Computed values

* Nb3Te in Pm-3n, As substituting for Nb, 8.33% As: MS-B86bl D(E) averaged from about 0.4 eV below to about 0.4 eV above EF 0.580 states/eV per atom
* Ga4Pt3IrLa2 in P-4m2, #115: r²SCAN D(E) averaged from about 0.4 eV below to about 0.4 eV above EF 0.536 states/eV per atom
* CoAuCu4Sn6 in C2/m: HSE12 D(E) averaged from about 0.4 eV below to about 0.4 eV above EF 0.273 states/eV per atom
* Au2Pd9Mn in P4/mmm, #123, silver incorporated on the gold sublattice, substitution level 1/4: LDA D(E) averaged from about 0.4 eV below to about 0.4 eV above EF 1.129 states/eV per atom, spin polarization P close to the Fermi level 6.20 %, largest on-site spin moment 3.780 μB
* Sc4La2Ge3O2 in I4/mmm, #139, carbon incorporated on the oxygen sublattice, substitution level 1/6: PBEsol (remark: doubtful: it relaxed to a cell whose proportions differ from the given one's by over 8%) D(E) averaged from about 0.4 eV below to about 0.4 eV above EF 0.538 states/eV per atom
* TaMo3 in P-1, W substituting for Mo (site 3 of 4), 1 in 24: HSE06 D(E) averaged from about 0.4 eV below to about 0.4 eV above EF 0.381 states/eV per atom
* TiBaH4 in R-3m, #166, neutral vacancy on the hydrogen sublattice (9-fold site), 42-atom simulation cell: HSE06 (remark: doubtful: the cells may differ in a second way, such as a distortion that only some of them made, so their differences needn't come from the stated change) D(E) averaged from about 0.4 eV below to about 0.4 eV above EF 0.220 states/eV per atom
* AgPd4La2Sb3 in P-4m2, #115, neutral vacancy on the antimony sublattice (5-fold site), 30-atom simulation cell: r2SCAN+SOC D(E) averaged from about 0.4 eV below to about 0.4 eV above EF 0.444 states/eV per atom
* Cu4Ba3P4 in P-3m1, #164, neutral phosphorus self-interstitial, 33-atom simulation cell: r2SCAN+SOC D(E) averaged from about 0.4 eV below to about 0.4 eV above EF 0.279 states/eV per atom
* TaRu3B in Pm-3m, neutral Ta vacancy, 35-atom cell: HSE12s D(E) averaged from about 0.4 eV below to about 0.4 eV above EF 0.292 states/eV per atom
* Co11Fe in C2, #5: r²SCAN D(E) averaged from about 0.4 eV below to about 0.4 eV above EF 0.869 states/eV per atom, spin polarization P close to the Fermi level -69.50 %, largest on-site spin moment 2.832 μB
* A15 Nb3Si, antimony incorporated on the niobium sublattice, substitution level 1/24: PBEsol D(E) averaged from about 0.4 eV below to about 0.4 eV above EF 0.830 states/eV per atom
* Co2Pd5Ni4 in P2/m: r²SCAN D(E) averaged from about 0.4 eV below to about 0.4 eV above EF 0.978 states/eV per atom, spin polarization P close to the Fermi level -62.63 %, largest on-site spin moment 2.043 μB
* SnGe3Si in Cm, #8, neutral antisite germanium on the silicon sublattice (site 2 of 2), 30-atom simulation cell: AM05 D(E) averaged from about 0.4 eV below to about 0.4 eV above EF 0.068 states/eV per atom
* Cr2B in I4/mcm, #140, bromine incorporated on the boron sublattice, substitution level 1/8: HSE06 D(E) averaged from about 0.4 eV below to about 0.4 eV above EF 0.455 states/eV per atom
* Ti2CaO4 in Cmcm, #63, phosphorus incorporated on the titanium sublattice, dopant: P, 8.33%: BEEF-vdW D(E) averaged from about 0.4 eV below to about 0.4 eV above EF 0.460 states/eV per atom